Formula, Case, Method, Remark, Size of the quadrupole coupling C_Q of ²H (mean over the 3 sites where it's bonded to 1 In and 1 Ga) [MHz], Size of the quadrupole coupling C_Q of ²H (mean over the 4 sites where it's bonded to 1 In and 1 Zn) [MHz]
InGaZnO₄ in a low-density amorphous state at 5.53 g/cm³, H on metal at an O vacancy holding two H (charge 0), HSE06 on r2SCAN geometries, "such values missed their lab check, which had only other elements; a learned potential made the glass; some sites aren't minima in HSE06; some sites include a lasting rearrangement of the glass", 0.070, 0.069